Simulation summary

According to HSE06 ΔSCF on r2SCAN geometries, an O atom (neighbours Ga at 1.84 Å (which has 4 O), Ga at 1.84 Å (4 O), In at 2.16 Å (6 O); 3.86 Å from the defect) at an O vacancy (charge 0; the missing O was bonded to 1 In and 2 Ga; nearest metals Ga at 1.4 Å, In at 1.9 Å, Ga at 2.2 Å, In at 3.6 Å and Ga at 3.7 Å) in a-In-Ga-O (cation ratio In:Ga = 1:1) (remark: not checked against measurements; a learned potential made the glass) has a ΔBE(O 1s) relative to the O mean in the defect-free film of 0.45 eV.
According to DFT-r2SCAN, Be on Ru's site in Ru2Al3 (I4/mmm) has a magnetic moment on the Be atom of 0 Bohr magnetons, a defect relaxation volume of -0.7 Å^3, a minimum Be-Al distance of 2.58 angstrom and a minimum Be-Ru distance of 2.74 angstrom.
According to HSE06 on r2SCAN geometries, a Zn atom (neighbours O at 1.96, 2.06, 2.12 and 2.22 Å; H at 1.73 Å; nearest metal In at 2.87 Å; 1.73 Å from the defect) at an O vacancy with one H 2.3 Å away (charge 0; as H on metal; the missing O was bonded to 2 In and 1 Ga; the metals nearest to the vacant site are Ga at 1.6 Å, In at 1.9 Å, In at 3.3 Å, In at 3.4 Å and Ga at 3.6 Å) in amorphous In-Ga-Zn oxide (In:Ga:Zn = 2:3:1) (remark: a learned potential made the glass; this form is never the stable one in HSE06) has a l = 0 component of the spin population in the atom's PAW augmentation sphere of 0.002 electrons, a p contribution to the atom's net spin in its projector augmented-wave (PAW) sphere of 0.002 electrons and a d-orbital spin population in the atom's PAW sphere of 0.002 electrons.
At the r2SCAN+rVV10 level, polar orthorhombic (Pca21) ZrO2 with Tm on 6.25% of the cation sites and compensating vacancies on 1.56% of the O sites (stress-free, one quasi-random Zr30Tm2O63 cell) (remark: not checked against measurements) shows a lattice parameter a of 5.278 angstrom, a b of 5.074 angstrom and a c of 5.108 angstrom.
At the DFT-r2SCAN level, an O atom (bonded to 1 Ga and 2 Zn; 2.91 Å from the defect) at an O vacancy with one H 2.3 Å away (charge -1; as H on metal; the missing O was bonded to 2 Ga and 1 Zn; the metals nearest to the vacant site are Zn at 1.2 Å, Ga at 1.7 Å, Ga at 2.5 Å, Ga at 3.0 Å and Ga at 3.1 Å) in a-Ga-Zn-O (cation ratio Ga:Zn = 2:1) (remark: not checked against measurements; a learned potential made the glass; metals trap two of the electrons; without the cell's charged background, about 0.2 eV higher per unit of positive charge; with the core hole its sign may differ) shows a ΔE$_{B}$(O 1s, initial state) with respect to the pristine-film O average of -0.67 eV and an initial-state oxygen 1s core-electron binding energy minus that of the same atom without the defect of -0.19 eV.
At the r2SCAN ΔSCF on r2SCAN+rVV10 geometries level, a Cl atom (bonded to 2 La of the surface; accepting 2 H bonds from O) of reacted HCl (split into Cl (on La) and H (on O)) on hydroxyl-covered hexagonal La$_{2}$O$_{3}$(0001) bearing 10.0 OH groups per square nanometer (adsorbed at a surface density of 0.83 × 10¹⁴ per cm²) (remark: its lab check passed, but had no case like this; one of several forms of this termination; the surface is metastable, as it has a lower form; other products may be lower; a little less sure, as it converged slowly) shows an E$_{B}$(Cl 2p3/2) (adsorbate-free surface E$_{vac}$ = 0, calibrated to one experimental line) of 201.71 eV.
According to LAK with a full core hole on r2SCAN geometries, an O atom (neighbours Zn at 1.91 Å (which has 4 O), In at 2.09 Å (6 O), In at 2.18 Å (6 O), In at 2.64 Å (5 O)) in a-In-Zn-O (cation ratio In:Zn = 2:1) (defect-free, melt-quenched sample 6, broadened by 1 eV, energy scale aligned to the experimental peak of ZnO) (remark: such values missed their lab check; a learned potential made the glass) has a photon energy at which the O K-edge absorption cross section first reaches 0.25 Mb of 531.70 eV, an O K-edge XAS centroid (528–548 eV) of 538.00 eV, a position of the 1st of 3 absorption peaks at the O K edge of 534.5 eV, a position of the 2nd of 3 oxygen K-edge absorption peaks of 535.9 eV and an oxygen K-edge NEXAFS peak position (3rd peak out of 3) of 539.4 eV.
According to rev-vdW-DF2//r2SCAN+rVV10, the reaction SiCl4 → SiCl3* + Cl* (dissociative adsorption) on adsorbate-free Al(111) (1.10 nm² surface cell) (remark: not checked against measurements) has an E$_{ads}$ of the unreacted molecule (negative = bound) of -0.37 eV, an E$_{rxn}$ (product vs. separated reactants) of -1.19 eV and a ΔE$_{rxn}$ from the separated reactants to the product, at the most favourable site found of -1.23 eV.
According to DFT-r2SCAN, a Ga atom (neighbours O at 1.82, 1.83 and 1.86 Å; H at 1.63 Å; nearest metal Zn at 2.96 Å; 1.63 Å from the defect) at an O vacancy holding two H (charge 0; as two H on metals; the missing O was bonded to 1 In, 1 Ga and 1 Zn; nearest metals Ga at 1.7 Å, Zn at 2.1 Å, In at 2.2 Å, Zn at 3.4 Å and Ga at 3.5 Å) in amorphous In-Ga-Zn oxide (In:Ga:Zn = 2:1:2) (remark: such values missed their lab check; a learned potential made the glass) has a quadrupole interaction constant C_Q of the ⁷¹Ga nucleus of -9.8 MHz and a η$_{Q}$ of 0.66.
According to DD-r2SCAN, a complex of B incorporated on the Si sublattice and F incorporated on the O sublattice in HfSiO$_{4}$ (I4$_{1}$/amd) (lowest formation energy configuration for each q) (remark: the pair may not be bound; not checked against measurements) has an ε(2−/0) − E$_{v}$ of 7.45 eV, a dε(0/-2)/dP, referenced to the VBM of 14 meV/GPa and a pressure dependence of the (0/-2) level depth below E$_{C}$, d(E$_{C}$ − E$_{T}$)/dP of 10 meV/GPa.
At the rev-vdW-DF2 level, the ALD surface step Hf(N(CH$_{3}$)$_{2}$)(NH$_{2}$)* → Hf(NH$_{2}$)* + N(CH$_{3}$)$_{2}$* on the Hf/N-terminated HfN(100) slab (remark: this method puts whole depositions too far uphill) shows an energy of reaction with all species adsorbed separately of 1.31 eV.
At the DFT-r2SCAN level, a Si dangling bond (backed by three Si, a centre of the Pb family) near the interface of Si4O5N2 on Si(001) (0.9 Å into the Si from interface 1, total charge 0, reaction: Si• + H2 → Si-H + H) (remark: one path at one site in one model; the same calculation in HSE06 missed its lab check) shows a ΔE of reaction, isolated reactants to isolated products of 1.47 eV.
At the PBEsol on HSE06 geometries level, Os incorporated on the Si sublattice in β-Si$_{3}$N$_{4}$ (charge +1, spin 1/2, about Cs symmetry, nucleus: N with 2 Si at 1.73 to 1.75 Å and 1 Os at 1.88 Å, 1.88 Å from the atom with the most spin, mean of 2 alike) (remark: the sign means little, as η is near 1) shows a ¹⁴N nuclear quadrupole coupling constant of -1.34 MHz.
According to RPBE//rev-vdW-DF2, SiH$_{2}$Cl$_{2}$ on the Ni/Si-terminated (111) surface of NiSi at an initial Cl coverage of 6.9 atoms nm⁻² (surface cell area 1.16 nm²) (remark: the same calculation in rev-vdW-DF2 missed its lab check on clean surfaces) has an E$_{ad}$ (negative = bound) of 0.20 eV and a ΔΔE_ads vs. clean surface (positive = weaker binding) of 0.00 eV.
At the LAK on r2SCAN geometries level, an In atom (bonded to 6 O at 2.06 to 2.51 Å) in a-InGaZnO (In:Ga:Zn = 3:2:1) (defect-free quenched configuration #5) (remark: such values missed their lab check, which had only other elements; a learned potential made the glass) shows a C_Q (e²qQ/h) of ¹¹⁵In of -220 MHz.
At the PBEsol on HSE06 geometries level, a complex of Ge incorporated on the Zr sublattice and Ti incorporated on the Zr sublattice in monoclinic ZrO$_{2}$ (q = +1, S = 1/2, approximately C1 symmetry) (remark: a lower, rearranged state exists) shows a total net spin on germanium atoms of 0.00 electrons, a total net spin on oxygen atoms of 1.03 electrons, a total net spin on titanium atoms of -0.03 electrons and a total net spin on zirconium atoms of -0.01 electrons.
According to rev-vdW-DF2, MeC(NMe)2* + NH$_{3}$* → MeC(NMe)(NHMe)* + NH$_{2}$* on Co(0001) (HMe-amd: N,N'-dimethylacetamidine, Me-amd: N,N'-dimethylacetamidinate) has a nitrogen-hydrogen distance in the activated complex (bond being broken) of 1.48 angstrom, a length of the forming N-H bond in the transition state of 1.16 angstrom, an abs(ν$_{imag}$) at the TS, rigid slab of 382 cm⁻¹, a transition-state net Bader charge of the adsorbate of -0.69 e and a zero-point energy contribution to the forward activation barrier of -0.13 eV.
According to DFT-HSE06, polar orthorhombic Hf$_{0.5}$Zr$_{0.5}$O$_{2}$ (space group Pca2_1) with 3.12% of the cations replaced by Ga and 1.56% of the anions replaced by F (unstressed, disorder represented by a single Zr$_{16}$Hf$_{15}$GaO$_{63}$F quasirandom cell) (remark: not checked against measurements) has a bulk modulus (Voigt–Reuss–Hill average) of 205 GPa and an isotropic aggregate shear modulus, (G$_{V}$ + G$_{R}$)/2 of 108 GPa.
According to r2SCAN molecular dynamics, one impact of a neutral 25 eV Ar atom on α-cristobalite SiO$_{2}$ (101) with 4.9 Q3 silanols/nm², after 4.9 HCl/nm² was added (incident at 0° to the surface normal, trajectory 1.69 Å from H (height 0.7 Å above the top) and 1.79 Å from a top-level O, 0 K slab) (remark: one trajectory, not a mean) has a final KE of the retained atoms (t = 549 fs) of 2.62 eV, an increase in potential energy at the end of the 549 fs run of 2.98 eV and a heat carried away to the surrounding material via damping during the entire 549 fs simulation of 16.86 eV.
According to DFT-r2SCAN, a complex of B incorporated on the C sublattice and Mg incorporated on the Si sublattice in 4H-SiC (P6$_{3}$mc) (carbon and silicon sites both quasi-cubic, net magnetic moments of 2 and 1 μB for charge states +1 and 0 respectively, charge state 0 in a metastable configuration) (remark: one charge is never the lowest (negative U); such values missed their lab check) has a reorganization energy in charge state +1, from the optimized geometry of charge state 0 of 0.35 eV, a S$_{HR}$ in charge state +1, from the geometry of charge state 0 of 6.3, an effective mode energy in charge state +1, one-dimensional +1/0 configuration coordinate of 48 meV, a reorganization energy in charge state 0, from the optimized geometry of charge state +1 of 0.32 eV, a S$_{HR}$ in charge state 0, from the geometry of charge state +1 of 5.8 and an effective mode energy in charge state 0, one-dimensional +1/0 configuration coordinate of 46 meV.
At the HISS level, O-site vacancy in 1:2 In:Ga amorphous oxide (cation atomic ratio) (number of atoms: 180, sample index: 4) (remark: a learned potential made the glass; not checked against measurements) shows an E$_{c}$ − E(+2/0), lowest-energy site for each charge state of 0.08 eV.
At the HSE06 on r2SCAN geometries level, an O atom (bonded to 1 In and 2 Ga; to 2 Ga without the defect; 3.34 Å from the defect) at interstitial H (charge -1; as a hydroxyl; nearest metals Ga at 2.4 Å, In at 2.6 Å, Ga at 2.6 Å, Ga at 2.9 Å and In at 3.2 Å) in a-In-Ga-O (cation ratio In:Ga = 1:5) (remark: such values missed their lab check; a learned potential made the glass; metals trap two of the electrons, and in HSE06 such forms are almost never as stable as charge +1; includes a lasting rearrangement of the glass; the sign means little, as η is near 1) shows an electric quadrupole coupling constant C_Q of the O-17 nucleus of 3.74 MHz.
According to DFT-HSE06, a complex of Ba incorporated on the Hf sublattice and Ti incorporated on the Hf sublattice in monoclinic HfO$_{2}$ (charge -3, spin 1/2, about C1 symmetry, nucleus: Hf with 7 O at 2.01 to 2.26 Å, 3.84 Å from the atom with the most spin) has an integrated spin magnetization in the atom's Voronoi volume of 0.004 electrons and a d-orbital spin population in the atom's PAW sphere of 0.005 electrons.
According to rev-vdW-DF2, Ti(N(CH3)2)2Cl2 adsorbed on Si-terminated C54-TiSi2(111) precovered with 8.8 Cl per nm² (1.36 nm² cell) (remark: the surface itself rearranges; the layer rearranges into a lower form than its reference; the search may have missed a lower arrangement of the layer; may include a further rebuilding of the surface) has an adsorbate net charge from Bader charge analysis of 0.02 e, a ΔΦ (after minus before adsorption) of -0.63 eV and an ω$_{max}$ of the adsorbate (harmonic) of 3029 cm⁻¹.